formula & space group & system & functional & remark & formation energy per atom [eV per atom] & observed \\
\hline
Pr1 Sb1 Te1 & No. 129 & - & PET-OMat-S (machine-learned potential) & - & -1.19 & - \\
Heusler LiAg$_{2}$Sn & - & - & LAK & doubtful: it includes the strain energy of another functional's geometry & -0.04 & - \\
Na6BiP & P-6m2 & 3 + 3 superlattice & PET-OMat-S (machine-learned potential) & - & -0.34 & - \\
Ni1 Pd1 & No. 129 & superlattice with 4/4 periodicity & MACE-MPA-0 (machine-learned potential) & - & 0.02 & - \\
ordered In$_{0.5}$Al$_{0.5}$S$_{0.25}$Se$_{0.75}$ & No. 156 & - & PET-OMat-S+D3(BJ) (machine-learned potential) & - & -0.59 & - \\
Nb1 S3 Te1 W1 & No. 156 & superlattice with 2/2 periodicity & rev-vdW-DF2 & - & -0.83 & - \\
IrPd & P4/mmm & 1 + 1 superlattice & PBEsol & - & 0.17 & - \\
ordered HfBr$_{1.5}$Cl$_{1.5}$ & No. 189 & - & PBE+D3(BJ) & - & -1.68 & - \\
Co1 Mo1 Ta2 & No. 225 & - & PET-OMat-S (machine-learned potential) & - & -0.13 & - \\
Cs1 O1 & No. 71 & - & PBEsol & - & -1.13 & formation enthalpy = -497.87 kJ/mol for Cs2O2 (298.15 K) \\
In2Ga2SbAs3 & R3m & - & SevenNet-0+D3(BJ) (machine-learned potential) & - & -0.16 & - \\
TiMoN2 & P-6m2 & - & PET-MAD-S 1.6 (machine-learned potential) & - & -1.15 & - \\
B2 Cd1 Li1 & No. 187 & superlattice with 1/1 periodicity & PBEsol & - & 0.23 & - \\
Cu3 Ir2 Ni3 & No. 10 & superlattice with 1/1 periodicity & LDA & doubtful: it includes the strain energy of another functional's geometry & 0.14 & - \\
ordered Zn$_{0.25}$Cd$_{0.25}$Hg$_{0.5}$S & No. 6 & superlattice with 3/3 periodicity & PBEsol & - & -0.42 & - \\
ordered CdS$_{0.5}$Te$_{0.25}$Se$_{0.25}$ & No. 6 & superlattice with 2/2 periodicity & PBEsol & - & -0.51 & - \\
Al1 Ge1 Y1 & No. 63 & - & rSCAN & doubtful: it includes the strain energy of another functional's geometry & -0.74 & - \\
Ge1 Si1 W1 & No. 65 & superlattice with 1/1 periodicity & PBE & - & -0.11 & - \\
C1 Hf1 W1 & No. 156 & - & PET-MAD-S 1.6 (machine-learned potential) & - & -0.49 & - \\
ordered KCl$_{0.5}$I$_{0.5}$ & No. 12 & - & PET-OMAD-S+D3(BJ) (machine-learned potential) & - & -1.92 & - \\
ordered Ge$_{0.5}$Sn$_{0.25}$Si$_{0.25}$O$_{2}$ & No. 1 & superlattice with 1/1 periodicity & PBEsol & - & -1.84 & - \\
Pt2GeSi & Pmn21 & - & revPBE & doubtful: it includes the strain energy of another functional's geometry & -0.54 & - \\
Al1 Si1 Y1 & No. 63 & - & PBE & - & -0.64 & - \\
ordered Mo$_{0.5}$W$_{0.5}$GeSi & No. 99 & superlattice with 1/1 periodicity & PBE & - & -0.20 & - \\